Calculated properties

According to PBEsol+DMFT, the (100) surface of BaMnFeP2 in No. 119 (3.8 Å thick film) has a largest lasting moment of a d shell in the paramagnet of 3.593 μB and a largest instantaneous moment of a d shell of 3.732 μB.

According to PBEsol+DMFT, a neutral Ge antisite on the Si site in Mn10Ge3Si3 in No. 189 (supercell of 32 atoms) has a largest lasting moment of a d shell in the paramagnet of 2.991 μB and a largest instantaneous moment of a d shell of 3.280 μB.

At the PBEsol+DMFT level, Y4Co2Ni6SiGe7 in No. 121 shows a largest lasting moment of a d shell in the paramagnet of 0.472 μB, a largest instantaneous moment of a d shell of 1.472 μB and a mass enhancement of the quasiparticles of 1.442.

At the PBEsol+DMFT level, the (110) surface of Ta5Ru in No. 123 (4.5 Å thick film) shows a largest lasting moment of a d shell in the paramagnet of 0.070 μB, a largest instantaneous moment of a d shell of 1.529 μB and a mass enhancement of the quasiparticles of 1.016.